Simulation summary

r2SCAN+U gives FeO₆RaSi₂ (space group P4/mmm, No. 123) a volume of 15.0 A^3/atom.
r2SCAN predicts that Ti3Co3BeB2 (space group P-62m) has a volume of 10.5 A^3/atom.